## Bi2Si2O7 (space group C2/m), -0.5% biaxial strain in the (001) plane
mBJ results
electron effective mass: 0.79 m_e